Computed values

C6H12AgN2O8 (P-1), biaxial ε_∥ = -1.2%, (001) plane | HSE06+D3(BJ) | density of states within about 0.4 eV of the Fermi level 0.096 states/eV per atom
Ir2CoFe13 (P4/mmm) | HSE03 | density of states within about 0.4 eV of the Fermi level 0.368 states/eV per atom | spin polarisation near the Fermi level -34.55 % | largest spin moment on one atom 3.243 μB
Al2CuCo2IrMn2 (P-4m2), P-4m2 configuration, 100% heteroatomic pairs | DFT (r2SCAN) | density of states within about 0.4 eV of the Fermi level 0.361 states/eV per atom | spin polarisation near the Fermi level 21.38 % | largest spin moment on one atom 3.449 μB
AgNi2S4 (P2/m), at 9 GPa | DFT-PBEsol (remark: doubtful: it relaxed to a cell whose proportions differ from the given one's by over 8%) | density of states within about 0.4 eV of the Fermi level 0.422 states/eV per atom
tungsten digermanide (Pnma) | WC | density of states within about 0.4 eV of the Fermi level 0.138 states/eV per atom
NbSn4S8Se2 (P3m1), +1.5% shear strain between [11-20] and [0001] | hybrid DFT (HSE06) | density of states within about 0.4 eV of the Fermi level 0.113 states/eV per atom
AuPt6Cr (P4/mmm), in the ferromagnetic phase | DFT-PBEsol | density of states within about 0.4 eV of the Fermi level 1.100 states/eV per atom | spin polarisation near the Fermi level 31.04 % | largest spin moment on one atom 2.159 μB
Ba4Mo2SO7 (C2/m) | DFT (r2SCAN) | density of states within about 0.4 eV of the Fermi level 0.390 states/eV per atom
Sn3TaS2Se6 (P3m1) | revTPSS | density of states within about 0.4 eV of the Fermi level 0.218 states/eV per atom
Sr2Ir2Al7Cd (P2/m) | MS-B86bl | density of states within about 0.4 eV of the Fermi level 0.363 states/eV per atom
ordered Ba0.5Sr0.5Si2 (P6/mmm), at the lattice parameters of BaCaSi4 | OFR2 | density of states within about 0.4 eV of the Fermi level 0.495 states/eV per atom
Zr3Te2Se (C2/m) | rev-vdW-DF2 | density of states within about 0.4 eV of the Fermi level 0.575 states/eV per atom
PtPdCo4 (Cm), in the ferromagnetic phase | DFT (r2SCAN) | density of states within about 0.4 eV of the Fermi level 0.857 states/eV per atom | spin polarisation near the Fermi level -68.97 % | largest spin moment on one atom 2.096 μB
AlB2Sb3 (P63mc) | DFT (r2SCAN) | density of states within about 0.4 eV of the Fermi level 0.126 states/eV per atom
C12H12Br2Cl2AuN2 (P-1) | DFT (LDA) | density of states within about 0.4 eV of the Fermi level 0.091 states/eV per atom
Fe15Pt (Pm-3m), uniaxially strained by -1% along [001] | DFT-PBEsol | density of states within about 0.4 eV of the Fermi level 0.906 states/eV per atom | spin polarisation near the Fermi level 16.49 % | largest spin moment on one atom 2.354 μB | energy relative to the unstrained cell 0.720 meV/atom | uniaxial stress, positive in tension -1.882 GPa